| compound | symmetry | system | measured | functional | ionization potential (IP) [eV] |
|---|---|---|---|---|---|
| SiO2 | Pna21 | (010) surface, 14.3 Å film | SiO2 (amorphous): ionisation energy 9.4 eV | PBEsol | 8.10 |